First-principles data

3C-carborundum, C_Si-Hᵢ complex, 3C polytype, charge 0, spin 1/2, about C3v symmetry, nucleus: Si with 4 C at 1.88 to 1.90 Å, 2.63 Å from the atom with the most spin, mean of 3 alike by DD-PBE0 on HSE06 geometries → net spin on the atom (in its Voronoi cell) 0.031 electrons
ferroelectric orthorhombic hafnium dioxide, C_O-Zr_Hf complex, charge -1, spin 1/2, on the O site with 4 Hf at a mean 2.18 Å, about C1 symmetry, nucleus: Hf with 6 O at 2.08 to 2.31 Å and 1 C at 2.22 Å, 2.22 Å from the atom with the most spin by r²SCAN on HSE06 geometries (remark: this charge is never the stable one; the electron may be partly the host's own) → net spin on the atom (in its Voronoi cell) 0.040 electrons